Q: What does r²SCAN+rVV10 give for Co/Au(100) (single adatom)?
A: The shortest adatom–Au bond length at the global-minimum site is 2.51 angstrom, the had at the global-minimum site (zero at the clean surface's outermost atom) is 1.19 angstrom, the Bader charge in the most favourable adsorption site is 0.53 e and the abs(μ_spin) on the adatom (Hirshfeld, lowest site) is 2.11 Bohr magnetons.